First-principles data

r2SCAN gives BaBiVO5 (P-1) a static dielectric constant κ of 15. HSE06 gives antifluorite dipotassium monoxide an optical dielectric constant of 2.72, a RI of 1.65, a birefringence Δn of 0.000, a reflectance R (hν < Eg) of 0.060 and an αel of 5.60 Å³ per formula unit.